Computed values

Task: estimate the DFT-PBEsol result for the (100) facet of PuOF in P4/nmm, tetragonal (3.9 Å slab).
Answer: EA 2.67 eV

Task: estimate the rVV10 result for the (110) facet of Al$_{2}$CO in I-42d, tetragonal (4.7 Å slab).
Answer: EA 4.57 eV

Task: estimate the optB86b-vdW result for the (100) facet of TiZnO$_{3}$ in P-1, triclinic (9.9 Å slab).
Answer: EA 3.40 eV

Q: What does r2SCAN+rVV10+SOC give for the (010) surface of MgCdHgS3 in Imm2 (6.2 Å film)?
A: The EA is 4.04 eV.

Task: estimate the EV93 result for the (10-10) facet of Al$_{2}$GaN$_{3}$ in P31m, trigonal (14.1 Å slab).
Answer: EA 2.45 eV

Q: What does DFT-r2SCAN give for the (11-20) surface of CsSnSbBr6 in P312 (7.4 Å film)?
A: The EA is 3.53 eV.

Q: What does rVV10 give for a two-dimensional crystal of Sb$_{2}$S$_{2}$Te in R3m, rhombohedral (1L) (remark: doubtful)?
A: The EA is 4.33 eV.

Q: What does r2SCAN+D4 give for the (11-20) facet of Hg$_{3}$MgSeTe$_{3}$ in R3m, rhombohedral (9.1 Å slab)?
A: The EA is 4.18 eV.

Task: estimate the HSE03 result for a two-dimensional crystal of Pt$_{2}$HfS$_{3}$Se$_{3}$ in Cm, monoclinic (layer count 2) (remark: doubtful).
Answer: EA 4.89 eV

Task: estimate the DFT-r2SCAN result for the (010) facet of GeSi$_{2}$O$_{6}$ in C2/c, monoclinic (11.1 Å slab).
Answer: EA 3.39 eV

Q: What does DFT-r2SCAN give for the (11-20) surface of Cs3K2AuAs2 in R-3m (8.9 Å film)?
A: The EA is 1.88 eV.

Task: estimate the DFT-PBEsol result for the (100) facet of ZnMgO$_{2}$ in Pmmn, orthorhombic (6.0 Å slab).
Answer: EA 3.97 eV